First-principles data

Within MACE-MPA-0 (machine-learned potential), Ru5W2Ta3 (P2/m) (+1% (001) biaxial strain) is found to have a cell volume per atom of 16 Å3/atom. Within SevenNet-0 (machine-learned potential), TiZrMn2O6 (R3) (-0.75% (0001) biaxial strain) is found to have a cell volume per atom of 12 Å3/atom. SnTi2PbO6 (P4/mmm) (under an applied pressure of 12 GPa) was studied in LDA+U, where its cell volume per atom equals 11 Å3/atom. Within MACE-MPA-0 (machine-learned potential), ordered NiSi0.25Ge0.75 (Pm) is found to have a cell volume per atom of 13 Å3/atom.